Computed values

compound & space group & theory & result \\
\hline
Ca3Pd5In6 & Pmmn & DFT (r2SCAN) & mean Bader charge (Ca) 1.40 e; mean Bader charge (Pd) -0.99 e; mean Bader charge (In) 0.12 e \\
Zr(SO4)2·4H2O & Fddd & r²SCAN+rVV10 & mean Bader charge (Zr) 2.86 e; mean Bader charge (H) 0.66 e; mean Bader charge (S) 4.12 e; mean Bader charge (O) -1.37 e \\